Computed values

- clean (10-10) surface of AlN, surface Al atom (bonded to 3 N, and to O of the adsorbate; level with the adsorbate-free surface's top heavy atom; Al-N 1.78 to 1.90 Å, Al-adsorbate O 1.87 Å; one of 2 alike) beside reacted dicobalt hexacarbonyl tert-butylacetylene (rearranged), 0.59 nm⁻² coverage: r2SCAN ΔSCF on r2SCAN+rVV10 geometries (remark: its lab check passed, but had no case like this; its calibration, in a metal, may not carry over; other products may be lower) core-level Al 2p3/2 binding energy (from the vacuum level of the adsorbate-free surface, calibrated to one measured line) 77.81 eV
- hydroxylated α-Al₂O₃(0001) surface with 15.3 bridging OH groups per nm², Al atom (bonded to 4 Cl) of intact adsorbed Al2Cl6, 0.73 nm⁻² coverage: HSE06 ΔSCF on r2SCAN+rVV10 geometries (remark: its lab check passed, but had no case like this; partly dissociated, with a bond stretched by over 18%; its calibration, in a metal, may not carry over) core-level Al 2p3/2 binding energy (from the vacuum level of the adsorbate-free surface, calibrated to one measured line) 78.67 eV